First-principles data

UCdO4 (Cmmm), (010) surface, 10.6 Å film; DFT-PBEsol; surface energy: 0.3 J/m2